Task: estimate the r2SCAN result for GaFrO₂ in No. 122 (-1.2% biaxial strain in the (001) plane).
Answer: lowest ω_opt(Γ) (< 0 if imaginary) 41.77 1/cm, direction-averaged optical dielectric constant 3.523, mean long-wavelength refractive index 1.877 and birefringence n∥ − n⊥ relative to the optic axis -0.006

Task: estimate the HSE06 result for FeRuZrSi in No. 216.
Answer: B0 228 GPa